Computed values

At the DD-r2SCAN level, barium substituting for hafnium next to barium substituting for hafnium (Ba(Hf)–Ba(Hf)) in monoclinic hafnium dioxide (global-minimum configuration found for each charge state) (remark: not checked against measurements) shows a ΔV_rel (q = -4, EF = EV) of 23.3 Å^3, a relaxation volume in charge state -4 with the Fermi level at the conduction band minimum of 18.3 Å^3, a dE_f/dε_∥ ((001) biaxial strain, tension positive, charge state -4, EF = E_VBM) of -836 meV/% and a strain derivative of the defect formation energy under uniaxial tension along [100], charge state -4, Fermi level at the VBM of -250 meV/%.
According to DD-PBE0 on HSE06 geometries, platinum substituting for aluminum (Pt(Al)) in w-aluminum nitride (charge +2, spin 1/2, about Cs symmetry, nucleus: Al with 4 N at 1.86 to 1.95 Å, 3.23 Å from the atom with the most spin, mean of 2 alike) (remark: the isotropic part lacks core polarization) has an a_iso(²⁷Al) of 13.4 MHz and a ²⁷Al dipolar hyperfine coupling b (A∥ = a_iso + 2b) of 1.57 MHz.
At the r2SCAN+rVV10 level, MoCl₅ on the bare palladium (111) surface (molecular adsorbate, areal density 0.95 nm⁻²) shows a length of the shortest adsorbate-to-surface Mo-Pd bond of 2.68 Å, a length of the shortest adsorbate-to-surface Cl-Pd bond of 2.38 Å and a largest-magnitude change in Mo-Cl bond length on adsorption (signed) of 0.248 Å.
At the HSE06-D3(BJ)//r2SCAN+rVV10 level, the reaction In(CH3)2* + H* → InCH3* + CH4(g) (elimination from an adsorbed fragment; the group's CH3 leaves with the other site's H) at two bonded surface atoms (In-H and N-In(CH3)2) on otherwise clean InN(10-10) (1.61 nm² cell) (remark: not checked against measurements; the surface rearranged as it relaxed) shows an energy cost of desorbing the gaseous product from the surface of 0.29 eV.
According to rev-vdW-DF2, the band of the C-C stretch of CH bonded to two C and Hf (mixed with the bend of CH bonded to two C and Hf; the 2nd highest in wavenumber of 3 such; 6 modes per cell) at the reacting site after the step O-H* + Hf(MeCp)2Me(OMe) → O-Hf(MeCp)2Me* + MeOH on α-cristobalite SiO2(101) with 4.9 single silanols per nm² (1.6 nm² cell) (remark: such values missed their lab check in r2SCAN+rVV10; the product may have lower forms) has an intensity-weighted average harmonic wavenumber of 1386 cm-1.
At the r2SCAN level, an O atom (bonded to 1 In, 1 Ga and 1 Zn; 3.52 Å from the defect) at an O vacancy with one H 2.6 Å away (charge -1; as H on metal; the missing O was bonded to 1 Ga and 3 Zn; the metals nearest to the vacant site are Ga at 1.5 Å, Zn at 1.7 Å, Zn at 1.8 Å, Zn at 3.0 Å and Ga at 3.3 Å) in amorphous In-Ga-Zn-O (In:Ga:Zn = 1:3:2) (remark: not checked against measurements; a learned potential made the glass; metals trap two of the electrons, and in HSE06 such forms are almost never as stable as charge +1; without the cell's charged background, about 0.2 eV higher per unit of positive charge; with the core hole its sign may differ) shows an initial-state O 1s core-level binding energy shift relative to the O average in the defect-free film of -0.31 eV and an O 1s binding energy shift in the initial-state approximation, relative to the same atom without the defect of -0.07 eV.
According to ωB97M-V//ωB97X-D3(BJ), the gas-phase dissociation RhCp(CO)(NCMe)⁺ → RhCp(NCMe)⁺ (rearranged) + CO (NCMe: acetonitrile) (remark: not checked against measurements; far from the other functionals) has an energy of dissociation at 0 K of 1.51 eV.
At the PBEsol level, the Zr atom at the Mo/Ta coincidence interface with Mo(110) ∥ bcc Ta(110) (one solute atom per 0.63 nm², with Ta strained 1.1% and 1.1% to fit a 9:8 surface-cell match at 19.5° rotation) (remark: the same calculation in r2SCAN missed its lab check; an idealized interface, with no sites tried inside the Ta; an atom of the conductor has entered the other material) shows a change in Griffith work of interfacial separation per solute atom (Rice-Wang, negative if embrittling), solute on the molybdenum fracture surface of -1.08 eV.
At the r2SCAN level, silver substituting for zinc next to an oxygen vacancy defect (Ag(Zn)–Vac(O)) in wurtzite zinc(II) oxide (total magnetic moment 1 μB for q = +2 and 0 μB for q = +1) (remark: one vibration describes it poorly; one charge would lose its carrier to a band; from an extrapolated curve; such values missed their lab check) shows a Huang–Rhys factor on the q = +2 potential energy surface, starting from the q = +1 structure of 44.
According to rev-vdW-DF2, the elementary step CH₃CH(CH₃)OH* → CH₃C(CH₃)OH* + H* on (CH₃)₃CN-covered Mo(110) with 2.9 preadsorbed (CH₃)₃CN per nm² (simulation cell of 1.75 nm² in the surface plane) (remark: this method missed its lab check on clean surfaces' barriers) has an activation barrier relative to the adsorbed reactant of 1.30 eV and a transition-state energy referenced to the vapor-phase reactant of 0.84 eV.
At the HSE06+rVV10 on r2SCAN+rVV10 geometries level, lone zirconium adatom on suspended monolayer 1H-MoSe₂ with one oxygen dopant replacing an Se atom of the upper face (adatom arriving from the upper side, at its relaxed position, 81-atom periodic layer) shows a highest occupied eigenvalue aligned to the electrostatic vacuum potential on the atom's side of -4.43 eV and an energy of the lowest unoccupied state referenced to the atom-side vacuum level of -3.67 eV.
At the harmonic transition-state theory on RPBE//rev-vdW-DF2 level, Al(Me-amd)(CH₃)(ads) → Al(Me-amd)(ads) + CH₃(ads) on Cu(111) (Me-amd: N,N'-dimethylacetamidinate) shows a log10(kf/s⁻¹) at 200 °C of 5.3, a log10(kf/s⁻¹) at 300 °C of 6.7, a log10(kf/s⁻¹) at 400 °C of 7.6 and a log10 of the reverse reaction rate per site in s⁻¹ at unit coverages and 300 °C of 10.9.
According to HSE06 + one-dimensional multiphonon theory, sulfur substituting for oxygen (S(O)) in HZO (Pc, monoclinic) (2Hf+2Zr-coordinated O site (mean 2.19 Å), net spin polarization 1 μB in the +5 charge state and 0 μB in the +4 charge state, +4 state taken in its metastable configuration) (remark: it has rearranged away from the named sites; one charge is never the lowest (negative U); an unsure charge correction; one vibration describes it poorly; a lower structure may be missing; the host also self-traps holes; the repulsion is overstated; such values missed their lab check badly, and real capture can be far faster) has a direct non-radiative multiphonon capture cross-section for holes at 300 K, defect initially in charge state +4 of 6.5e-22 cm², a direct non-radiative multiphonon capture cross-section for holes at 150 K, defect initially in charge state +4 of 2e-24 cm², a direct non-radiative multiphonon capture cross-section for holes at 450 K, defect initially in charge state +4 of 1.1e-20 cm², a hole capture coefficient Cp at 300 K by direct multiphonon capture, initial charge state +4 of 4.8e-15 cm³/s and an apparent activation energy Eσ for hole capture at charge +4, from the cross-section near 300 K of 0.20 eV.
At the DD-PBE0 level, Cl on O's site in amorphous Ga-Zn oxide (Ga:Zn = 1:5) (mean over sites) (remark: a learned potential made the glass; not checked against measurements) shows an incorporation energy of ½Cl₂ into the O vacancy (initial charge 0, final charge +1, Fermi energy at the CBM, negative if exothermic) of -1.43 eV and an incorporation energy of ½Cl₂ into the O vacancy (initial charge +2, final charge +1, Fermi energy at the CBM, negative if exothermic) of -3.30 eV.
At the RPBE//r2SCAN+rVV10 level, the etch step (*F)(*PF)GaF2 → the surface without it + GaF3(g) (GaF3 leaving; once the site has reacted with 3 F2) on (110)-oriented GaP with a clean surface (lateral cell area of 1.25 nm²) (remark: not checked against measurements; it's only for a move to another site) shows a reaction energy with the products still adsorbed of -0.07 eV.
According to HSE06, titanium substituting for gallium next to zinc substituting for gallium (Ti(Ga)–Zn(Ga)) in monoclinic gallia (charge +1, spin 1/2, on the Ga site with 4 O at a mean 1.84 Å and the Ga site with 6 O at a mean 2.00 Å, about C1 symmetry, nucleus: Ga with 4 O at 1.82 to 1.87 Å, 3.24 Å from the atom with the most spin) (remark: the sign means little, as η is near 1) has a CQ(⁶⁹Ga) of 18.6 MHz and a η_EFG of 0.94.